Simulation summary

| Formula | Symmetry | System | Method | Result |
|---|---|---|---|---|
| HfGeSiN4 | I2_12_12_1, No. 24 | Al_Si, 1/4 substitution | r²SCAN | ΔE_sub 1.6 eV |
| Ge2Si3C3 | Amm2 | neutral Ge interstitial, 32-atom cell | GGA-PBEsol | largest host-atom relaxation distance 1.174 Å |